Q: What does DFT-r2SCAN give for intermetallic CaYPdZn in Amm2?
A: The ρλ along the worst axis is 18.9 ×10⁻¹⁶ Ω m².